{"formula": "CsEu(SeO₄)₂", "sg": "No. 148", "xc": "HSE06 hybrid DFT", "calculated minimum direct energy gap [eV]": 3.36}
{"formula": "LaCu₂GeP", "sg": "No. 129", "xc": "r2SCAN meta-GGA", "Re(ε) at 633 nm": 8.2, "ε_2 at 633 nm": 17}
{"formula": "ordered BaTe₀.₇₅S₀.₂₅", "sg": "No. 47", "xc": "r²SCAN+rVV10", "elastic constant C44 [GPa]": 12.9, "elastic constant C55 [GPa]": 36.7, "elastic constant C66 [GPa]": 12.9}
{"formula": "Ba₂RhPd₄Sb₃", "sg": "No. 115", "xc": "r2SCAN meta-GGA", "ΔH_f [eV atom⁻¹]": -0.7}
{"formula": "KCdGeBr₅", "sg": "No. 15", "xc": "HSE06 hybrid DFT", "calculated band-gap energy [eV]": 3.0}
{"formula": "Sc4ZrGa5", "sg": "P4/mmm", "xc": "r2SCAN meta-GGA", "mean imaginary dielectric constant ε₂ due to interband transitions at wavelengths of 800 to 2500 nm": 27}
{"formula": "LiCd2AlTe4", "sg": "I-4", "xc": "r²SCAN+rVV10 shifted to the HSE06 gap", "RI (long-wavelength limit)": 2.55, "electronic contribution to the dielectric constant": 6.50, "RI at 589 nm": 2.80, "zero-frequency electronic birefringence Δn(0)": 0.021, "birefringence at 589 nm": 0.035, "E_onset (direct absorption, α = 1/μm) [eV]": 2.42}
{"formula": "KLaPo₂", "sg": "No. 166", "xc": "r²SCAN+rVV10", "3p orbital population per K atom (occupied states)": 6.0, "potassium 3p band centre (filled states only, valence band top at zero) [eV]": -13.76, "5d orbital population per La atom (occupied states)": 1.8, "lanthanum 5d band centre (filled states only, valence band top at zero) [eV]": -1.74, "4f orbital population per La atom (occupied states)": 0.2, "lanthanum 4f band centre (filled states only, valence band top at zero) [eV]": -0.73}
{"formula": "NiPd3Cu12", "sg": "P4/mmm", "xc": "r2SCAN meta-GGA", "free-carrier plasma energy without interband screening [eV]": 6.63, "unscreened plasma energy (minimum over polarisation directions) [eV]": 6.54, "Q_LSP (−ε′/ε″) at 633 nm": 0.63, "solar absorptivity of the opaque material [%]": 32, "T_vis of a 10 nm film [%]": 28, "width of the energy range where the principal components of Re ε differ in sign [eV]": 0.00}
{"formula": "Cs₃Nb₅O₁₄", "sg": "No. 157", "xc": "r2SCAN meta-GGA", "calculated minimum direct energy gap [eV]": 4.30}
{"formula": "CsLaHgTe₃", "sg": "No. 63", "xc": "r²SCAN+rVV10", "5p orbital population per Cs atom (occupied states)": 6.0, "cesium 5p band centre (filled states only, valence band top at zero) [eV]": -8.31, "5d orbital population per La atom (occupied states)": 1.9, "4f orbital population per La atom (occupied states)": 0.2, "lanthanum 4f band centre (filled states only, valence band top at zero) [eV]": -0.84, "5d orbital population per Hg atom (occupied states)": 9.9}
{"formula": "Ba₅Ga₆O₁₄", "sg": "No. 36", "xc": "r2SCAN meta-GGA", "c-axis hole effective mass [m_e]": 7.1, "hole eff. mass (b direction) [m_e]": 14, "hole eff. mass (a direction) [m_e]": 15}
{"formula": "Ca₂Pd₅Cu₂Ag", "sg": "No. 127", "xc": "r2SCAN meta-GGA", "free-carrier plasma energy without interband screening [eV]": 3.45, "unscreened plasma energy (minimum over polarisation directions) [eV]": 2.85, "lowest volume plasmon energy E_p [eV]": 7.68, "Q_LSP (−ε′/ε″) at 633 nm": 0.15, "solar absorptivity of the opaque material [%]": 43, "T_vis of a 10 nm film [%]": 26}
{"formula": "Sr₂Cu₃ZnGa₄", "sg": "No. 115", "xc": "r2SCAN meta-GGA", "free-carrier plasma energy without interband screening [eV]": 5.58, "unscreened plasma energy (minimum over polarisation directions) [eV]": 4.45, "lowest volume plasmon energy E_p [eV]": 12.57, "Q_LSP (−ε′/ε″) at 633 nm": 1.0, "solar absorptivity of the opaque material [%]": 29, "T_vis of a 10 nm film [%]": 32}
{"formula": "Pa₂Se₄Br", "sg": "No. 46", "xc": "HSE06 hybrid DFT", "calculated minimum direct energy gap [eV]": 1.20}
{"formula": "TiNbZnIn", "sg": "Pmmm", "xc": "r2SCAN meta-GGA", "elastic constant C44 [GPa]": 109, "elastic constant C55 [GPa]": 106, "elastic constant C66 [GPa]": 79.7}